Q: What does r²SCAN+rVV10 give for C16H14N4O2S (P-1)?
A: The electron mass (at 18° from c) is 3.4 m_e, the electron mass (at 21° from the normal to the bc plane) is 17 m_e and the electron mass (at 24° from [1−10]) is 24 m_e.

Task: estimate the r²SCAN+rVV10 result for trigonal LiKICl (P3m1, #156).
Answer: electron mass (in the ab plane) 0.37 m_e and electron mass (along c) 0.50 m_e

Task: estimate the r²SCAN+rVV10 result for trigonal CaSrBaBr₆ (P-31c, #163).
Answer: electron mass (in the ab plane) 0.37 m_e and electron mass (along c) 0.43 m_e

Q: What does r²SCAN+rVV10 give for monoclinic MoRbCsS₄ (P2₁/m, #11)?
A: The electron mass (along b) is 1.3 m_e, the electron mass (at 3° from c) is 4.6 m_e and the electron mass (at 3° from the normal to the bc plane) is 9.5 m_e.

Q: What does r²SCAN+U give for triclinic V₄O₃F₉ (P1, #1)?
A: The electron mass (along b) is 2.3 m_e.

Q: What does r²SCAN+rVV10 give for monoclinic Ca₂O₂Cl₂ (C2/m, #12)?
A: The electron mass (along b) is 0.45 m_e and the electron mass (at 3° from a) is 33 m_e.

Task: estimate the r2SCAN result for tetragonal CmMnSbO (P4/nmm, #129).
Answer: electron mass (in the ab plane) 2.1 m_e and electron mass (along c) 3.9 m_e

Task: estimate the r²SCAN+rVV10 result for monoclinic N₂S₃O₂ (C2/c, #15).
Answer: electron mass (at 4° from c) 2.9 m_e, electron mass (along b) 4.0 m_e and electron mass (at 4° from the normal to the bc plane) 7.1 m_e

Task: estimate the r²SCAN+U result for Cs2UF6 (Immm).
Answer: electron mass (along a) 14 m_e

Task: estimate the r2SCAN result for monoclinic IrCuSrO₆ (C2, #5).
Answer: electron mass (along b) 6.4 m_e, electron mass (at 8° from a) 7.7 m_e and electron mass (at 8° from the normal to the ab plane) 21 m_e

Task: estimate the r²SCAN+rVV10 result for triclinic C₁₆H₁₃N₃O₄ (P-1, #2).
Answer: electron mass (at 2° from a) 12 m_e and electron mass (at 16° from b) 48 m_e

Task: estimate the r2SCAN result for tetragonal LaCaON (P4/mmm, #123).
Answer: electron mass (in the ab plane) 0.29 m_e and electron mass (along c) 1.6 m_e

Q: What does r²SCAN+rVV10 give for triclinic C₁₅H₁₃N₃O₅ (P-1, #2)?
A: The electron mass (at 4° from a) is 7.3 m_e and the electron mass (at 16° from [01−1]) is 22 m_e.

Task: estimate the r2SCAN result for triclinic NbNa₂Se₃ (P-1, #2).
Answer: electron mass (at 13° from [1−10]) 1.1 m_e, electron mass (at 3° from c) 2.3 m_e and electron mass (at 18° from [11−1]) 5.0 m_e

Q: What does r2SCAN give for monoclinic TaRa₂Li₃N₄ (C2/c, #15)?
A: The electron mass (at 9° from [10−1]) is 0.36 m_e, the electron mass (at 10° from [101]) is 0.62 m_e and the electron mass (along b) is 1.2 m_e.

Task: estimate the r2SCAN result for monoclinic Al₂CaSi₂O₈ (P2₁, #4).
Answer: electron mass (at 25° from [10−1]) 0.51 m_e and electron mass (across that direction) 0.52 m_e

Q: What does r2SCAN give for rhombohedral Cu₃Li₂KAs₂ (R-3m, #166)?
A: The electron mass (in the ab plane) is 0.13 m_e and the electron mass (along c) is 1.9 m_e.

Q: What does r²SCAN+U give for ThV2O6 (C2/m)?
A: The electron mass (at 15° from [101]) is 3.5 m_e, the electron mass (along b) is 6.3 m_e and the electron mass (at 15° from [10−1]) is 7.7 m_e.

Task: estimate the r²SCAN+rVV10 result for triclinic CH₅PO₃N₂ (P-1, #2).
Answer: electron mass (at 18° from a) 1.4 m_e, electron mass (at 24° from [011]) 3.2 m_e and electron mass (at 13° from [1−11]) 6.0 m_e

Task: estimate the r2SCAN result for monoclinic ThCeBa₂N₄ (P2/m, #10).
Answer: electron mass (at 10° from [10−1]) 0.39 m_e, electron mass (along b) 0.55 m_e and electron mass (at 7° from [101]) 0.60 m_e

Task: estimate the r2SCAN result for CaAl2Si3O10·3H2O (Cc).
Answer: electron mass (at 17° from the normal to the bc plane) 0.51 m_e and electron mass (across that direction) 0.52 m_e

Q: What does r²SCAN+U give for monoclinic WNiLi₄O₆ (C2, #5)?
A: The electron mass (at 2° from the normal to the bc plane) is 2.1 m_e, the electron mass (along b) is 2.7 m_e and the electron mass (at 2° from c) is 3.4 m_e.

Task: estimate the r2SCAN result for trigonal Rb₃YAs₂O₈ (P-3m1, #164).
Answer: electron mass (in the ab plane) 0.45 m_e and electron mass (along c) 0.49 m_e

Task: estimate the r²SCAN+U result for ilmenite TiCoO₃.
Answer: electron mass (in the ab plane) 5.3 m_e and electron mass (along c) 9.3 m_e